## Al(111)/w-Ga$_{0.67}$Sc$_{0.33}$N(0001)/Al(111) capacitor in short circuit, 8 cation planes thick, ordered alloy with zigzag chains of the rarer cation, fcc Al strained to fit the film, single domain, planes counted from the interface that the polarization points away from
r2SCAN+rVV10 results
remark: not checked against measurements; an electrode reconstructed; an interface reacted
layer-averaged cation Bader charge (cation layer 1): 0.38 e
layer-averaged cation Bader charge (cation layer 2): 1.68 e
layer-averaged cation Bader charge (cation layer 3): 1.70 e
layer-averaged cation Bader charge (cation layer 4): 1.69 e
layer-averaged cation Bader charge (cation layer 5): 1.70 e
layer-averaged cation Bader charge (cation layer 6): 1.70 e

## ring opening of adsorbed cyclo[C(O)CCHCHCH] to CHCHCHCCO* on Cu(111)
non-spin-polarized r2SCAN+rVV10//rev-vdW-DF2 in VASP results
remark: the same calculation in rev-vdW-DF2 missed its lab check; these minima needn't be the lowest
forward barrier height from the neighbouring reactant-side minimum to the transition state: 1.469 eV
reverse activation energy relative to the adjacent product-side local minimum: 0.671 eV

## amorphous In-Ga-Zn oxide (In:Ga:Zn = 4:2:3), O atom (bonded to 4 In; 3.99 Å from the defect) at an O vacancy holding one H (charge +1; as H on metal; the missing O was bonded to 3 In and 1 Zn; nearest metals In at 2.1 Å, In at 2.3 Å, Zn at 2.3 Å, In at 2.4 Å and Zn at 3.2 Å)
r2SCAN results
remark: not checked against measurements; a learned potential made the glass; without the cell's charged background, about 0.2 eV higher per unit of positive charge; with the core hole its sign may differ
initial-state O 1s core-level binding energy shift relative to the O average in the defect-free film: -0.10 eV
initial-state O 1s core-level binding energy shift relative to the same atom in the defect-free structure: 0.06 eV

## gas-phase reaction AlCl2(OEt) → AlCl2(OH) + C2H4
ωB97M(2)//PBE0-D3(BJ) results
remark: not checked against measurements
one-step enthalpy of the transition state relative to the reactants at 298 K: 259.5 kJ mol⁻¹

## bare cubic TaN(100), distorted, reaction MoO2Cl2 → MoO2Cl* + Cl*, in-plane cell area 1.54 nm²
r2SCAN+rVV10 results
remark: this method missed its lab check on barriers; a higher saddle may lie on the way; a structure isn't fully relaxed; the ideal slab's distortion is peculiar to this cell; the saddle may be that of another motion
activation energy from the adsorbed state: 0.83 eV
E$_{TS}$ relative to the separated reactants: -5.92 eV

## amorphous SiO$_{2}$ surface with F at an areal density of 4.1 atoms/nm², Cl atom (in BCl2; bonded to B; one of 2 alike) of reacted BCl3 (split into BCl2 (on O) and Cl (on Si)), adsorbed at a surface density of 0.69 × 10¹⁴ per cm²
PBEsol ΔSCF on r2SCAN+rVV10 geometries results
remark: its lab check passed, but had no case like this; one small patch, and a learned potential made the glass; the surface is metastable, as it has a lower form; other products may be lower
Cl 2p3/2 BE (vs. E$_{vac}$ of the adsorbate-free surface, one-point calibration to experiment): 206.26 eV

## amorphous Si$_{3}$N$_{4}$ surface with 4.3 NH$_{2}$ nm⁻² and 4.3 NH nm⁻², reaction N-H* + Ru(tmm)(CO)3 → N-Ru(CO)3(tmm·H)* (Ru(tmm)(CO)3 = tricarbonyl(trimethylenemethane)ruthenium) at a full inhibitor layer of methanesulfonic acid (bound by MeSO3H + NH2* → CH3SO3* + NH3; 3.4 per nm²), in-plane cell area 1.16 nm²
rev-vdW-DF2//r2SCAN+rVV10 results
remark: not checked against measurements; its edge-sharing tetrahedra may be unusually reactive; one patch of a glass that a learned potential made; the slab has a lower form
reaction energy with the products still adsorbed, referenced to the separated reactants: 1.10 eV

## N-doped Pca2₁ ZrO$_{2}$ with N substituting on 6.25% of the anion sublattice and compensating O vacancies on 3.12% of O sites, fully relaxed Zr$_{32}$O$_{58}$N$_{4}$ supercell
LDA results
remark: the polar phase is strongly distorted; a more distorted form of the stress-free polar phase is lower
tr(ε^S)/3 (static, relative): 28.6
static dielectric constant for E ∥ a (long axis), clamped cell: 22.4
ε$_{22}$(0), electronic plus ionic, at fixed strain: 29.9
ε$_{33}$^S (static, polar axis c): 33.4

## a-InGaZnO$_{4}$ at a low density of 5.53 g/cm³, O atom (bonded to 1 In, 1 Ga and 1 Zn; 3.68 Å from the defect) at an O vacancy (charge 0; the missing O was bonded to 1 In, 1 Ga and 1 Zn; nearest metals Zn at 1.4 Å, Ga at 1.7 Å, In at 1.9 Å, Zn at 2.8 Å and Zn at 3.4 Å)
LAK on r2SCAN geometries results
remark: such values missed their lab check; a learned potential made the glass
¹⁷O quadrupolar coupling constant C_Q: 3.82 MHz

## gaseous SiI(NMe2)⁺, doublet, cation of: (dimethylamido)iodosilicon
ωB97X-D3(BJ) results
E$_{ZPE}$: 2.317 eV

## gas-phase reaction MoOCl4 + Si(OH)(OSiH3)3 → MoO(OSi(OSiH3)3)Cl3 + HCl, second reactant: a molecular model of a lone silanol; surface modeled: silica
ωB97M-V//ωB97X-D3(BJ) results
Eckart tunnelling factor κ at 100 °C for the highest TS: 1.3
Eckart tunnelling factor κ at 200 °C for the highest TS: 1.2
Eckart tunnelling factor κ at 300 °C for the highest TS: 1.1
Eckart tunnelling factor κ at 400 °C for the highest TS: 1.1

## porous organosilicate glass (SiCOH) with two methyl groups to three Si (modelled as Si27C18O45H54), one He atom, at one cell's lowest site, centred 2.78 Å from the nearest atom of the undisturbed glass, closest contact He to H 2.80 Å, at rest
r2SCAN+rVV10 results
remark: the glass is a bond-switching model
Bader effective charge of helium: 0.00 e
largest single-atom displacement of the glass network: 0.04 angstrom
strain energy stored in the glass: 0.00 eV

## Ge, V$_\text{Ge}$-Sb$_\text{Ge}$ complex, overall spin moment 1 μB when the defect charge is -2, 0 μB when it is -3
HSE06 results
remark: less sure for a partly filled level; depends on the cell's size; such barriers missed their lab check, and real ones can be far lower
electron capture barrier E$_{b}$ (classical, CCD, initial charge state q = -2): 0.12 eV
Marcus-theory energy barrier to electron capture, initial charge -2: 0.20 eV
non-radiative hole-capture barrier by Marcus theory, starting from charge state -3: 1.43 eV

## amorphous In-Zn oxide (In:Zn = 1:5), In atom (neighbours O at 2.08, 2.12, 2.15, 2.17, 2.33 and 2.46 Å; nearest metal Zn at 2.97 Å; 5.21 Å from the defect) at an O vacancy (charge +1; the missing O was bonded to 4 Zn; nearest metals Zn at 1.8 Å, Zn at 1.9 Å, Zn at 2.0 Å, Zn at 2.5 Å and Zn at 3.2 Å)
HSE06 on r2SCAN geometries results
remark: a learned potential made the glass; this form is never the stable one in HSE06
local s spin magnetization inside the PAW sphere: 0.001 electrons
p-orbital spin population in the atom's PAW sphere: 0.001 electrons
d spin density integrated over the atom's PAW sphere: 0.001 electrons

## a single Al adatom on bare RuAl(110)
rev-vdW-DF2 results
remark: the same calculation in r2SCAN+rVV10 missed its lab check on metal adatoms
adatom adsorption energy, E$_{ads}$ = E(slab+atom) − E(slab) − E(atom): -4.212 eV

## α-Co, Sn$_\text{Co}$
RPBE results
remark: this method missed its lab check
trace of the relaxation volume tensor: 9.0 Å^3
slope of the defect formation energy versus biaxial strain in the (001) plane (tensile positive): -147 meV/%
slope of defect formation energy vs. axial tensile strain, uniaxial stress in the [100] direction: -42 meV/%